First-principles data

Sr2VMnO6 (strontium vanadium manganese oxide) (P4/mmm) by PBEsol → E_f -2.66 eV per atom
TiCr3S6 (titanium chromium sulfide) (R3) by r2SCAN (remark: doubtful) → E_f -1.16 eV per atom
RuCo2Si6 (ruthenium cobalt silicide) (P-3m1) by optB88-vdW (remark: doubtful: it includes the strain energy of another functional's geometry) → E_f -0.27 eV per atom
ZrMoSi2 (zirconium molybdenum silicide) (R-3m) by PBE → E_f -0.26 eV per atom